Within DFT (r2SCAN), a substitutional nitrogen impurity (N_O) in amorphous In-Ga-Zn-O of composition In:Ga:Zn = 2:1:2 (fourfold O site in the pristine host, with Zn at 1.96 Å and In at 2.10, 2.18 and 2.33 Å) (remark: a learned potential made the glass; not checked against measurements, and a related check on crystals missed; the RPA puts such levels lower in energy; one site in one model; may include the glass's own relaxation; includes a lasting rearrangement of the glass) is found to have a (−/+) defect level below the bottom of the conduction band of 0.13 eV.

a substitutional nitrogen impurity (N_O) in amorphous In-Ga-Zn-O of composition In:Ga:Zn = 2:1:1 (O site, originally CN = 4 with r(Zn–O) = 1.92, 2.02 Å and r(In–O) = 2.09, 2.15 Å) was studied in hybrid DFT (HSE06) (remark: a learned potential made the glass; not checked against measurements, and a related check on crystals missed; a single hole may be bound too weakly; one site in one model), where its (0/+) defect level below the bottom of the conduction band equals 0.59 eV, its (−/0) defect level below the bottom of the conduction band equals 1.12 eV, its (0/+) defect level above the top of the valence band equals 1.63 eV and its (−/0) defect level above the top of the valence band equals 1.10 eV.

Within HSE06 (relaxed in HSE06), the N_O defect in a-In-Zn-O (In/Zn = 2/1) (O site, d(O–In) = 2.13, 2.17, 2.18, 2.24 Å in the pristine structure) (remark: a learned potential made the glass; not checked against measurements, and a related check on crystals missed; one site in one model; the glass itself moved as HSE06 relaxed it) is found to have a (0/+) defect level below the bottom of the conduction band of -0.09 eV, a (−/0) defect level below the bottom of the conduction band of 0.45 eV, a (−/+) defect level above the top of the valence band of 1.76 eV, a (0/+) defect level above the top of the valence band of 2.03 eV and a (−/0) defect level above the top of the valence band of 1.49 eV.

amorphous InGaZnO4 containing an O_i defect (at a site where it rests at charge 0 as a peroxide ion, with O bonded to In at 2.12 Å, In at 2.16 Å, and O bonded to In at 2.11 Å) was studied in HSE06 (relaxed in HSE06) (remark: a learned potential made the glass; not checked against measurements, and a related check on crystals missed; one site in one model), where its (−/0) defect level below the bottom of the conduction band equals 0.98 eV, its (2−/−) defect level below the bottom of the conduction band equals 1.25 eV, its (2−/0) defect level above the top of the valence band equals 1.51 eV, its (−/0) defect level above the top of the valence band equals 1.64 eV and its (2−/−) defect level above the top of the valence band equals 1.38 eV.

interstitial oxygen in amorphous indium gallium zinc oxide (In:Ga:Zn = 1:1:4) (at a site where it rests at charge 0 as a peroxide ion, with O bonded to Zn at 2.09 Å, Zn at 2.48 Å, In at 2.58 Å, and O bonded to Zn at 2.07 Å, In at 2.20 Å, In at 2.23 Å) was studied in HSE06 (relaxed in HSE06) (remark: a learned potential made the glass; not checked against measurements, and a related check on crystals missed; one site in one model), where its (−/0) defect level below the bottom of the conduction band equals 0.90 eV, its (2−/−) defect level below the bottom of the conduction band equals 1.09 eV, its (2−/0) defect level above the top of the valence band equals 1.44 eV, its (−/0) defect level above the top of the valence band equals 1.53 eV and its (2−/−) defect level above the top of the valence band equals 1.34 eV.

interstitial hydrogen in amorphous indium tin zinc oxide (In:Sn:Zn = 3:1:2) (145-atom model no. 1) was studied in DFT (r2SCAN) (remark: a learned potential made the glass; not checked against measurements; the RPA puts such levels lower in energy), where its Ec − E(+1/-1) between the ground-state sites of the two charge states (q = -1: hydride only) equals -1.39 eV.

interstitial O2 in amorphous In-Zn-O (In:Zn = 1:3) (void-adjacent site where it sits as triplet O2 in charge state 0, one O not bonded to any metal, the other bonded to Zn at 2.47 Å) was studied in DFT (r2SCAN) (remark: a learned potential made the glass; not checked against measurements, and a related check on crystals missed; one site in one model; includes a lasting rearrangement of the glass), where its (2−/0) defect level below the bottom of the conduction band equals 0.07 eV and its (2−/−) defect level below the bottom of the conduction band equals -0.05 eV.

Within hybrid DFT (HSE06), the F_O defect in a-In-Ga-O (In/Ga = 2/1) (at the oxygen site bound to gallium at 1.87 and 1.92 Å and to indium at 2.24 Å before defect formation) (remark: a learned potential made the glass; not checked against measurements; one site in one model; may include the glass's own relaxation; includes a lasting rearrangement of the glass) is found to have a (−/+) defect level below the bottom of the conduction band of -0.75 eV.

the F_O defect in a-In-Ga-O (In/Ga = 1/2) (site: O, original first shell: 3 Ga at 1.90/1.90/1.97 Å + 1 In at 2.54 Å) was studied in DFT (r2SCAN) (remark: a learned potential made the glass; not checked against measurements; one site in one model; in a larger cell the conduction band may take its electrons; includes a lasting rearrangement of the glass), where its (−/+) defect level below the bottom of the conduction band equals -1.10 eV.

Within DD-PBE0, interstitial hydrogen in amorphous indium gallium zinc oxide (In:Ga:Zn = 3:2:1) (174-atom model no. 8) (remark: a learned potential made the glass; not checked against measurements) is found to have an Ec − E(+1/-1) between the ground-state sites of the two charge states (q = -1: hydride only) of -0.33 eV and a (+1/-1) charge transition level below the conduction band minimum, between the most stable site of each charge state of -0.13 eV.

interstitial oxygen in amorphous indium gallium zinc oxide (In:Ga:Zn = 2:3:1) (peroxide site, bond lengths at q = 0: O(1)–Ga 1.97 Å, O(1)–In 2.33 and 2.58 Å, O(2)–In 2.29 and 2.43 Å) was studied in hybrid DFT (HSE06) (remark: a learned potential made the glass; not checked against measurements, and a related check on crystals missed; a single hole may be bound too weakly; one site in one model), where its (−/0) defect level below the bottom of the conduction band equals 0.99 eV, its (2−/−) defect level below the bottom of the conduction band equals 1.52 eV, its (−/0) defect level above the top of the valence band equals 1.84 eV and its (2−/−) defect level above the top of the valence band equals 1.31 eV.

Within hybrid DFT (HSE06), interstitial O in amorphous In-Zn oxide (In:Zn = 1:1) (at a site where it rests at charge 0 as a peroxide ion, with O bonded to In at 2.16 Å, In at 2.16 Å, and O bonded to Zn at 2.01 Å, In at 2.23 Å) (remark: a learned potential made the glass; not checked against measurements, and a related check on crystals missed; a single hole may be bound too weakly; one site in one model) is found to have a (−/0) defect level below the bottom of the conduction band of -0.14 eV, a (2−/−) defect level below the bottom of the conduction band of 1.13 eV, a (−/0) defect level above the top of the valence band of 2.23 eV and a (2−/−) defect level above the top of the valence band of 0.97 eV.